{"compound": "amorphous In-Zn oxide (In:Zn = 2:1)", "system": "H atom (neighbours In at 1.74 Å (which has 4 O); nearest O at 2.68 and 2.69 Å) at an O vacancy with one H 3.7 Å away (charge -1; as H on metal; the missing O was bonded to 1 In and 2 Zn; the metals nearest to the vacant site are Zn at 1.7 Å, In at 1.8 Å, Zn at 1.8 Å, Zn at 3.0 Å and In at 3.4 Å)", "method": "HSE06 on r2SCAN geometries", "remark": "such values missed their lab check, which had only other elements; a learned potential made the glass; it may ionize in a larger cell; metals trap two of the electrons, and in HSE06 such forms are almost never as stable as charge +1", "quadrupole coupling C_Q of ²H [MHz]": 0.061, "field-gradient asymmetry η": 0.14}
{"compound": "SiH3N(C(CH3)(NCH(CH3)2))(CH(CH3)2)* decomposition to SiH3* and iPr-amd* on CoSi2(110) with Co/Si termination", "system": "iPr-amd: N,N'-diisopropylacetamidinate", "method": "rev-vdW-DF2", "remark": "this method missed its lab check; the path may rise further; it probably has a faster way to split; only an estimate, as no saddle converged", "energy of the transition state relative to the gas-phase reactant [eV]": -0.77}
{"compound": "amorphous InGaZnO4 (cooled at 3 K/ps)", "system": "Ga atom (bonded to 5 O; 3.59 Å from the defect) at interstitial H (charge +1; as a hydroxyl; nearest metals Ga at 2.3 Å, Ga at 2.6 Å, In at 2.8 Å, Zn at 2.9 Å and In at 3.0 Å)", "method": "r2SCAN", "remark": "such values missed their lab check; a learned potential made the glass; includes a lasting rearrangement of the glass", "quadrupole coupling C_Q of ⁷¹Ga [MHz]": -2.3, "field-gradient asymmetry η": 0.50}
{"compound": "amorphous In-Ga-Zn oxide (In:Ga:Zn = 1:1:2)", "system": "O atom (bonded to 2 In, 1 Ga and 1 Zn; 2.97 Å from the defect) at an O vacancy (charge 0; the missing O was bonded to 1 In, 1 Ga and 2 Zn; nearest metals Zn at 1.8 Å, In at 1.9 Å, Zn at 1.9 Å, Ga at 2.5 Å and Zn at 3.4 Å)", "method": "r2SCAN", "remark": "not checked against measurements; a learned potential made the glass; with the core hole its sign may differ", "initial-state O 1s binding-energy shift (relative to its element's mean in the defect-free film) [eV]": -0.06, "initial-state O 1s binding-energy shift (relative to the same atom without the defect) [eV]": 0.09}
{"compound": "pristine Rh(111)", "system": "band of the antisymmetric C-H stretch of CH3 bonded to C (mixed with the symmetric C-H stretch of CH2 bonded to C and Rh; the 2nd highest in wavenumber of 3 such; one mode per cell) at the reacting site after the step ZnEt2 → ZnEt* + Et*, cell area 1.0 nm²", "method": "PBEsol", "remark": "the product may have lower forms", "mean length of the stretching bonds [Å]": 1.112}
{"compound": "5-atom Nb nucleus on an Ag(111) substrate", "system": "no reaction with the surface", "method": "PBEsol", "remark": "the same calculation in r2SCAN+rVV10 missed its lab check", "energy of the heaped or upright form less the flat-lying form [eV]": 0.02}
{"compound": "aqueous-phase attack of the OH⁻ ion that cleaves the Si–N bond of Si(NH2)3-NH2 (a cluster representing silicon nitride)", "system": "with 2 extra explicit water molecules and 1 M etchant, via an associative route", "method": "LC-ωPBE-D3(BJ)/SMD//B3LYP-D4", "remark": "this method missed its lab check; in ωB97M-V/SMD it lies below a neighboring minimum, so is no barrier from that side", "Gibbs energy of the second transition state relative to the separated reactants (H transfer, 25 °C) [kJ/mol]": 42.7}
{"compound": "C diffusion along the coincidence interface of Ir(111) with two sheets of graphene", "system": "matched at 13:16 surface cells, rotated by 13.9°, graphene strained by -0.5% and -0.5%", "method": "rev-vdW-DF2", "remark": "the same calculation in r2SCAN missed its lab check; an idealized interface", "activation energy including any defect formation (along [-101]) [eV]": 0.89, "activation energy including any defect formation (along [1-21]) [eV]": 0.89, "activation energy in the easiest direction minus the bulk's [eV]": -0.68, "activation energy in the easiest direction minus the bulk's, plus the segregation energy [eV]": -2.70}
{"compound": "clean nickel (111) surface", "system": "ordered monolayer of the thiol C8H18S (R-SH → RS* + ½ H2, R = octyl), coverage 5.5 molecules nm⁻², 2 per surface cell", "method": "rev-vdW-DF2", "remark": "this kind of calculation missed its lab check; such changes were mostly too negative", "change in work function on coating [eV]": -1.84}
{"compound": "Y+V co-substituted HfO2 with the tetragonal P42/nmc structure (cation-site fractions: 6.25% Y, 6.25% V)", "system": "fully relaxed Hf28Y2V2O64 supercell, one special quasi-random structure", "method": "LDA", "remark": "the same calculation in r2SCAN+rVV10 missed its lab check; the tetragonal cell is distorted, and is tetragonal only on average; linear only in small fields", "mean static permittivity (at fixed strain)": 37.1, "lowest principal static permittivity (at fixed strain)": 22.7, "middle principal static permittivity (at fixed strain)": 40.1, "highest principal static permittivity (at fixed strain)": 48.6}
{"compound": "Mo(211) slab, initially bare, with Br surface coverage of 1.0 atoms per square nanometre", "system": "0.97 nm² surface cell", "method": "r2SCAN+rVV10", "remark": "r2SCAN+rVV10's magnetism here may be an artefact", "number of broken back bonds in the cell": 0}
{"compound": "bare TiN(100) surface", "system": "Cl atom (in Cl2Si; bonded to Si, and to Ti of the surface; one of 2 alike) of the adsorbed product of the step SiCl3* → SiCl2* + Cl* (earlier: Si2Cl6 dissociates at its bond to SiCl3; SiCl3 = trichlorosilyl), adsorbate coverage of 0.86 per nm²", "method": "r2SCAN ΔSCF on r2SCAN+rVV10 geometries", "remark": "not checked against measurements; the program warned about the relaxation's electronic state; the product may have lower forms", "core-level Cl 2p3/2 binding-energy shift (relative to Cl bonded to Si in gaseous Si2Cl6, after adding the adsorbate-free surface's work function) [eV]": -3.90, "initial-state part of the Cl 2p3/2 shift (relative to Cl bonded to Si in gaseous Si2Cl6, after adding the adsorbate-free surface's work function) [eV]": -1.52, "final-state (screening) part of the Cl 2p3/2 shift (relative to Cl bonded to Si in gaseous Si2Cl6, after adding the adsorbate-free surface's work function) [eV]": -2.38}
{"compound": "Si(111)-H (one H per top Si atom) with Cl substituted for H at 7.8 nm⁻²", "system": "one impact of a neutral 25 eV Ar atom, perpendicular incidence, path 1.72 Å from Cl lying 2.1 Å above the top and 1.72 Å from Si lying at the top itself, slab temperature 0 K", "method": "PBEsol on r2SCAN geometries", "remark": "not checked against measurements; one trajectory, not a mean", "lasting energy change (of the relaxed slab holding the Ar and whatever left it, at rest, over the untouched slab and the free projectile) [eV]": 5.73}
{"compound": "bare AlN(10-10) surface", "system": "ordered monolayer of the sulfonic acid C12H26O3S (R-SO3H → RSO3* + H*, R = dodecyl, H* on a surface anion)", "method": "r2SCAN+rVV10 on rev-vdW-DF2 geometries", "remark": "not checked against measurements; a small difference, which magnifies errors", "reaction energy per added molecule (on going from 2.59 to 3.24 per nm², negative if favourable) [eV]": -6.4, "reaction energy per added molecule (on going from 3.24 to 4.32 per nm², negative if favourable) [eV]": -3.7}
{"compound": "wolfram", "space_group": "Im-3m", "system": "ordered alloy with phosphorus at a site fraction x = 1/16 on the tungsten sublattice, W15P (Pm-3m), neutral cell", "method": "PBEsol", "mean lattice constant a (of the host's cell) [Å]": 3.137}
{"compound": "polar orthorhombic hafnium(IV) oxide", "space_group": "Pca21", "system": "H–Ta complex (H(i)–Ta(Hf)), charge -3, spin 1/2, about C1 symmetry, nucleus: H with 1 Ta at 1.79 Å and 2 Hf at 2.04 to 2.22 Å, part of the defect, 1.79 Å from the atom with the most spin", "method": "HSE06", "remark": "the electron may be partly the host's own", "isotropic ¹H hyperfine coupling a [MHz]": -27.5, "axial ¹H hyperfine coupling b (A∥ = a + 2b) [MHz]": -7.26, "net spin on the atom (in its Voronoi cell) [electrons]": 0.065, "net s spin on the atom (in its PAW sphere) [electrons]": -0.007, "net p spin on the atom (in its PAW sphere) [electrons]": 0.003}
{"compound": "reactant complex of the gas-phase abstraction Ta((CH3)3CN)(N(CH3)2)3 + OH → Ta(CH3C(CH2)(CH3)N)(N(CH3)2)3 + H2O", "system": "doublet spin state", "method": "PBE0-D3(BJ)//ωB97X-D3(BJ)", "remark": "not checked against measurements", "enthalpy at 298 K relative to the separated reactants [kJ/mol]": -211.8}
{"compound": "initially clean ZrN(100) after adsorption of 9.5 I atoms per nm²", "system": "removal of one surface atom as ZrI(g), 0.84 nm² surface cell", "method": "RPBE//r2SCAN+rVV10", "remark": "not checked against measurements; an upper bound", "removal energy (at the easiest site found, with any ligands taken from the surface) [eV]": 5.13}
{"compound": "amorphous indium-zinc oxide (1:5 In:Zn)", "system": "O atom (neighbours Zn at 1.98 Å (which has 4 O), In at 2.05 Å (4 O), In at 2.07 Å (5 O); 2.35 Å from the defect) at an O vacancy (charge +2; the missing O was bonded to 2 In and 2 Zn; nearest metals In at 2.4 Å, In at 2.5 Å, Zn at 2.6 Å, Zn at 2.6 Å and Zn at 3.4 Å)", "method": "r2SCAN", "remark": "not checked against measurements; a learned potential made the glass; without the cell's charged background, about 0.2 eV higher per unit of positive charge; with the core hole its sign may differ", "initial-state O 1s binding-energy shift (relative to its element's mean in the defect-free film) [eV]": 0.46, "initial-state O 1s binding-energy shift (relative to the same atom without the defect) [eV]": 0.38}
{"compound": "hydroxylated rutile SnO2(110) with 4.7 terminal and 4.7 bridging OH per nm²", "system": "C atom (in C2H5O; bonded to 2 H, O and C) of the adsorbed product of the step OH* + EtOH → OEt* + H2O, adsorbate coverage of 0.78 per nm²", "method": "r2SCAN on r2SCAN+rVV10 geometries", "remark": "the product may have lower forms", "Bader charge of C (ground state) [e]": 0.53, "Bader charge of C (with the core hole, counting its charge) [e]": -0.61, "adsorbate's gain of Bader electrons with the core hole (which overstates the charge transfer)": 0.17}
{"compound": "NbAs", "space_group": "I41md", "system": "free-standing 1.65 nm diameter [100] nanowire, 42 atoms per repeat, as Nb21As21", "method": "PBEsol on rescaled r2SCAN geometries", "remark": "not checked against measurements; partly reconstructed from the ideal cut", "excess energy over the bulk crystal (0 K) [eV/atom]": 0.569, "excess energy per nominal surface area (0 K) [J/m²]": 2.16}
{"compound": "SiCH3 on Al/Cu-terminated η2-CuAl(001) (axis setting b < c < a)", "method": "rev-vdW-DF2", "shortest bond from adsorbate Si to surface Al [Å]": 2.53, "shortest bond from adsorbate Si to surface Cu [Å]": 2.59, "C-H bond length within the adsorbate [Å]": 1.10, "C-Si bond length within the adsorbate [Å]": 1.91}
{"compound": "atomic N adsorbed on bare Re(0001)", "system": "coverage 0.95 per nm²", "method": "r2SCAN+rVV10", "net Bader charge on the adsorbate [e]": -1.17, "work function change on adsorption [eV]": 0.03, "magnitude of the adsorbate's Hirshfeld spin moment [μB]": 0.00}
{"compound": "zircon-type hafnium(IV) silicate", "system": "N-on-O substitution (N(O)), overall spin moment 1 μB when the defect charge is +4, 2 μB when it is +3", "method": "HSE06", "remark": "it has rearranged away from the named sites; the same atoms are lower as another defect; one charge is never the lowest (negative U); the spin is unsure; such energies were too low in their lab check", "vertical emission energy if radiative (electron capture at charge +4) [eV]": 3.85, "vertical photoionization energy (hole release from charge +4) [eV]": 3.39}